Calculated properties

According to DFT (r2SCAN), NaInO2 [R-3m] has a calculated lowest direct bandgap of 2.770 eV. In experiments on it, the band gap is 3.9 eV (powder).
According to DFT-PBEsol, Li1 Na1 Te2 Zn1 [P3m1, no. 156] (+3% biaxial strain parallel to (0001), zero out-of-plane strain) has a calculated lowest direct bandgap of 0.711 eV.
According to HSE12s, Ba2Mg2Sb3 [C2/m] (+1% uniaxial strain along [001]) has a calculated lowest direct bandgap of 0.710 eV.
At the DFT (r2SCAN) level, RbHg2ScTe4 [I222] (+2.25% shear strain between [010] and [100]) shows a calculated lowest direct bandgap of 1.838 eV.
According to MVS, Cd1 Pb2 S3 [I4/mmm, no. 139] (under biaxial strain of +1.5% in the (110) plane) has a calculated lowest direct bandgap of 1.365 eV.
According to OFR2, Cd1 Pb1 S1 Te1 [R3m, no. 160] (+3% biaxial strain parallel to (0001), zero out-of-plane strain) has a calculated lowest direct bandgap of 0.707 eV.
At the rev-vdW-DF2 level, beta-SnSe (remark: doubtful: the k-points may have missed a band edge, or a crossing of bands) shows a calculated lowest direct bandgap of 0.554 eV. In experiments on SnSe (orthorhombic, Pnma), the smallest direct gap is 1.2 eV (300 K).
At the BLYP level, InVO4 [Cmcm] (at 5 GPa) shows a calculated lowest direct bandgap of 2.803 eV.
At the hybrid DFT (HSE06) level, Zr3Pd4As4 [I-42m] (on the lattice of Zr3Pd4Sb4) shows a calculated lowest direct bandgap of 1.183 eV.
At the hybrid DFT (HSE06) level, Ba3SrPd4Te4 [C2] (+1.5% biaxial strain in the (010) plane) shows a calculated lowest direct bandgap of 0.686 eV.
At the hybrid DFT (HSE06) level, As1 P1 Sn1 Zn1 [I212121, no. 24] (+3.6% strain along the [100] axis, no transverse cell relaxation) shows a calculated lowest direct bandgap of 0.924 eV, a hole effective mass (harmonic mean over directions) of 0.147 mₑ, a ΔE vs. the undeformed cell of 9.060 meV atom⁻¹ and a uniaxial normal stress (compression negative) of 3.541 GPa.
At the GW (G0W0@r2SCAN) level, Ca1 Cs2 S4 Zn2 [C2/m, no. 12] (in the Cs2CaCd2S4 lattice) shows a calculated lowest direct bandgap of 4.014 eV.
According to TASK, Hg1 Pb2 S1 Se2 [Cmc21, no. 36] has a calculated lowest direct bandgap of 2.140 eV.
At the r2SCAN+D3(BJ) level, O1 Tl2 [R-3m, no. 166] (+1.5% strain along the [11-20] axis, no transverse cell relaxation) shows a calculated lowest direct bandgap of 0.874 eV.
According to hybrid DFT (HSE06), Br1 Cs1 O6 Pd1 [P312, no. 149] (under biaxial strain of +1.5% in the (11-20) plane) has a calculated lowest direct bandgap of 3.209 eV, a ΔE vs. the undeformed cell of 2.054 meV atom⁻¹ and a mean in-plane stress (negative in compression) of 1.561 GPa.
According to evGW0@r2SCAN, Br1 I2 [C2, no. 5] (remark: doubtful: the step to a band edge, which was taken from another method's bands, may not hold here) has a calculated lowest direct bandgap of 3.069 eV.